We ran optB88-vdW//r2SCAN+rVV10 on the reaction O-H* + Hf(NMe2)4 → O-Hf(NMe2)3* + HNMe2 (Hf(NMe2)4 = tetrakis(dimethylamido)hafnium) at a full inhibitor layer of (dimethylamino)trimethylsilane (bound by SiMe3(NMe2) + H* → SiC3H9* + C2H7N; 3.3 per nm²), less one molecule per cell, on Si0.5Ge0.5(100) with Si–Ge dimers each carrying OH on the Si and H on the Ge, the OH alternating sides along the row (surface cell area 1.22 nm²) (remark: not checked against measurements; from a constrained structure, not a true saddle; one random arrangement of the alloy) and found that its transition-state level, with the zero of energy at the separated reactants is -0.90 eV and its activation barrier from the adsorbed state is 0.16 eV.

When the reaction [C4H9S]* + Ru(tmm)(CO)3 → [C4H9S]Ru(tmm)(CO)2* + CO (Ru(tmm)(CO)3 = tricarbonyl(trimethylenemethane)ruthenium) at a full inhibitor layer of butanethiol (bound by BuSH + NH2* → C4H9S* + NH3; 3.4 per nm²), less one molecule per cell, on NH2- and H-passivated Si(100)-(2×1) with one of each on every dimer and the NH2 groups lined up on a single side of the row (surface cell area 1.18 nm²) is calculated with HSE06-D3(BJ)//r2SCAN+rVV10 (remark: not checked against measurements; an unconfirmed saddle), the transition-state level, with the zero of energy at the separated reactants is 1.31 eV and the activation barrier from the adsorbed state is 1.90 eV.

We ran rev-vdW-DF2//r2SCAN+rVV10 on the reaction Mn(EtCp)2 → C14H17Mn* + H* (by C-H scission; Mn(EtCp)2 = bis(ethylcyclopentadienyl)manganese) on Cu(111) (clean surface) (surface cell area 0.88 nm²) (remark: r2SCAN+rVV10 missed its lab check on barriers; crowded by its periodic images; the gas's spin state is unsure) and found that its transition-state level, with the zero of energy at the separated reactants is -1.55 eV.

When the reaction O-H* + HfCl4 → O-HfCl3* + HCl at a full inhibitor layer of butanoic acid (bound by nPrCOOH + OH* → C4H7O2* + H2O; 5.0 per nm²) on amorphous HfO2 with 6.7 OH per nm² (1.19 nm² cell) is calculated with r2SCAN+rVV10 (remark: not checked against measurements; a lower path may exist; from a constrained structure, not a true saddle; one patch of a glass that a learned potential made), the transition-state level, with the zero of energy at the separated reactants is 2.56 eV, the activation barrier from the adsorbed state is 3.02 eV and the increase in TS energy caused by the inhibitor, relative to the uninhibited surface, each at its best site is 4.20 eV.

When the reaction MoCl5 → MoCl4* + Cl* at a full inhibitor layer of butanethiol (bound by BuSH → C4H9S* + ½ H2; 7.0 per nm²), less one molecule per cell, on Rh(111) (clean surface) (surface cell area 0.99 nm²) is calculated with optB88-vdW//r2SCAN+rVV10 (remark: not checked against measurements; an inhibitor lifts off the surface, over an unknown barrier; includes a rearrangement of the surface; its electronic state is in doubt; r2SCAN+rVV10's magnetism here may be an artefact; the inhibitors move aside, over an unknown barrier; the reference layer relaxed to a lower form; the top may be a constrained point on the way into the layer), the transition-state level, with the zero of energy at the separated reactants is 2.40 eV and the increase in TS energy caused by the inhibitor, relative to the uninhibited surface, each at its best site is 6.48 eV.

When the reaction Hf(NMe2)4 → Hf(NMe2)3* + NMe2* (Hf(NMe2)4 = tetrakis(dimethylamido)hafnium) at a full inhibitor layer of (dimethylamino)dimethyl(octyl)silane (bound by SiMe2(nOct)(NMe2) → SiC11H26N* + CH3*; 1.3 per nm²) on W(110) (clean surface) (surface cell area 1.48 nm²) is calculated with rev-vdW-DF2//r2SCAN+rVV10 (remark: not checked against measurements; an unconfirmed saddle; the inhibitors move aside, over an unknown barrier), the transition-state level, with the zero of energy at the separated reactants is 1.39 eV and the increase in TS energy caused by the inhibitor, relative to the uninhibited surface, each at its best site is 4.40 eV.

When the reaction HfCl4 → HfCl3* + Cl* at a full inhibitor layer of butanethiol (bound by BuSH → C4H9S* + H*; 3.6 per nm²), less one molecule per cell, on CoSi2(111) (bare, Si-Co-Si termination) (surface cell area 1.10 nm²) is calculated with optB88-vdW//r2SCAN+rVV10 (remark: not checked against measurements; the top may be a constrained point on the way into the layer), the transition-state level, with the zero of energy at the separated reactants is -0.45 eV and the increase in TS energy caused by the inhibitor, relative to the uninhibited surface, each at its best site is 0.37 eV.

We ran optB88-vdW//r2SCAN+rVV10 on the reaction N-H* + Hf(NMe2)4 → N-Hf(NMe2)3* + HNMe2 (Hf(NMe2)4 = tetrakis(dimethylamido)hafnium) at a full inhibitor layer of benzoic acid (bound by PhCOOH + NH2* → C7H5O2* + NH3; 4.3 per nm²), less one molecule per cell, on amorphous Si3N4 with 4.3 NH2 and 4.3 NH per nm² (1.16 nm² cell) (remark: not checked against measurements; a higher saddle may lie on the way; its edge-sharing tetrahedra may be unusually reactive; one patch of a glass that a learned potential made; the slab has a lower form) and found that its transition-state level, with the zero of energy at the separated reactants is 2.92 eV, its activation barrier from the adsorbed state is 3.93 eV and its increase in TS energy caused by the inhibitor, relative to the uninhibited surface, each at its best site is 3.86 eV.